DFT results

Q: What does HSE12 give for rhombohedral BeCd3TeS3 (space group R3m, rhombohedral)?
A: The lowest optical phonon frequency at Γ (imaginary shown as negative) is 49.08 cm⁻¹.

Q: What does PET-OMat-S (machine-learned potential) give for monoclinic BaSr3Ag4In4 (space group Pm, monoclinic)?
A: The lowest optical phonon frequency at Γ (imaginary shown as negative) is 42.96 cm⁻¹.

Task: estimate the r²SCAN result for tetragonal Cs3AuI2 (space group I4/mmm, tetragonal).
Answer: lowest optical phonon frequency at Γ (imaginary shown as negative) 15.30 cm⁻¹, relative permittivity εr (electronic contribution, averaged over directions) 2.874, static refractive index n(0) averaged over directions 1.695 and ne − no -0.003

Q: What does PBEsol give for TiMoPtCu (space group Pmmm)?
A: The lowest optical phonon frequency at Γ (imaginary shown as negative) is 119.0 cm⁻¹, the λe-ph is 0.474 and the electronic MFP λe (T = 300 K) is 5.249 nm.

Task: estimate the PBEsol result for orthorhombic Mg2Zn2S3Te (space group Cmmm, orthorhombic) (constrained to the Mg2Cd2S3Te lattice).
Answer: lowest optical phonon frequency at Γ (imaginary shown as negative) -128.5 cm⁻¹

Q: What does PBEsol give for orthorhombic CaO2 (space group Immm, orthorhombic) (P = 2.5 GPa)?
A: The lowest optical phonon frequency at Γ (imaginary shown as negative) is 232.6 cm⁻¹, the mean phonon thermal conductivity κph at a temperature of 300 K is 12.06 W/(m K) and the Tr(κL)/3 at 300 K with zero isotopic mass variance is 12.16 W/(m K).

Q: What does r²SCAN give for Mg2SnO4 (space group Cmc21)?
A: The lowest optical phonon frequency at Γ (imaginary shown as negative) is -26.42 cm⁻¹, the relative permittivity εr (electronic contribution, averaged over directions) is 3.508 and the static refractive index n(0) averaged over directions is 1.873.

Task: estimate the r²SCAN result for pyrite-type SiO2 (P = 3 GPa).
Answer: lowest optical phonon frequency at Γ (imaginary shown as negative) 347.3 cm⁻¹, relative permittivity εr (electronic contribution, averaged over directions) 3.719, static refractive index n(0) averaged over directions 1.928 and ne − no 0.000
As measured, SiO2 (quartz, P3121) at ambient pressure has a refractive index of 1.55 (average index) and a size of the birefringence of 0.009 (approximate value). As measured, SiO2 (α-quartz, P3121) at ambient pressure has an electronic permittivity of 2.4.

Task: estimate the r2SCAN+D3(BJ) result for PtZr2S3Se3 (space group P3m1).
Answer: lowest optical phonon frequency at Γ (imaginary shown as negative) 23.35 cm⁻¹

Task: estimate the r²SCAN result for AcInF6 (space group R-3m) (at 8 GPa).
Answer: lowest optical phonon frequency at Γ (imaginary shown as negative) -130.8 cm⁻¹, relative permittivity εr (electronic contribution, averaged over directions) 2.575, static refractive index n(0) averaged over directions 1.605 and ne − no 0.032

Task: estimate the HSE06 result for ilmenite-type NiTiO3 (-1% uniaxial deformation along [0001]) (remark: not the ground state).
Answer: lowest optical phonon frequency at Γ (imaginary shown as negative) 193.7 cm⁻¹

Q: What does r²SCAN give for RbCsBr2 (space group R-3m)?
A: The lowest optical phonon frequency at Γ (imaginary shown as negative) is 53.96 cm⁻¹, the relative permittivity εr (electronic contribution, averaged over directions) is 2.434, the static refractive index n(0) averaged over directions is 1.560 and the ne − no is 0.003.

Task: estimate the PBEsol result for HfS2 (space group Pca21).
Answer: lowest optical phonon frequency at Γ (imaginary shown as negative) 68.07 cm⁻¹

Q: What does GFN1-xTB (tight binding) give for trigonal NbPt2S5Se (space group P3m1, trigonal) (remark: doubtful: it relaxed to a cell whose proportions differ from the given one's by over 8%)?
A: The lowest optical phonon frequency at Γ (imaginary shown as negative) is -102.5 cm⁻¹.

Q: What does PBEsol give for tetragonal SiGe3O8 (space group P-4, tetragonal)?
A: The lowest optical phonon frequency at Γ (imaginary shown as negative) is 40.78 cm⁻¹.

Task: estimate the HSE06 result for tetragonal Hf2MoPd (space group P4/mmm, tetragonal).
Answer: lowest optical phonon frequency at Γ (imaginary shown as negative) 68.31 cm⁻¹